{"compound": "Y2Co4SiGeAs2", "space_group": "Amm2", "method": "WC", "remark": "doubtful: it includes the strain energy of another functional's geometry", "formation energy referenced to the I4mm phases of YCo₂SiAs and YCo₂GeAs [meV atom⁻¹]": 0.074}